First-principles data

VWMoPd (space group P4mm, tetragonal), ordered, space group P4mm, 29% unlike pairs
functional: DFT (PBEsol)
density of states within about 0.4 eV of the Fermi energy: 0.701 states/eV per atom
total energy with respect to the I4mm-ordered phase: -16.19 meV per atom

La3IrNi2Pb3 (space group P-62m, hexagonal), (0001) plane strained biaxially by -2.25%, remaining dimensions unchanged
functional: PET-MAD-S 1.6 (machine-learned potential)
E_strained − E_unstrained: 13.24 meV per atom
average in-plane stress (tensile positive): -3.975 GPa